Crystal & System & Method & Result \\
\hline
(110)-oriented silicon in which every top surface atom carries one H atom & etch step (*Si)(*SiH)SiCl2 + Cl2(g) → (*SiH)SiCl3 + *SiCl (Cl2 breaking the Si-Si back bond; once the site has reacted with 1 HCl), simulation box with 1.25 nm² in-plane area & r2SCAN+rVV10 & length of the new Si-Cl bond in the product (shorter of two) 2.04 Å; length of the new Si-Cl bond in the product (longer of two) 2.09 Å \\
hydroxylated (101) face of α-cristobalite (SiO$_{2}$) bearing 4.9 Q³ silanols per nm² & etch step (*O)3SiH + HCl(g) → (*O)2SiHCl + *OH (HCl breaking the Si-O back bond), simulation box with 1.63 nm² in-plane area & r2SCAN+rVV10 & equilibrium length of the product's new Si-Cl bond 2.06 angstrom; equilibrium length of the product's new O-H bond 0.96 angstrom \\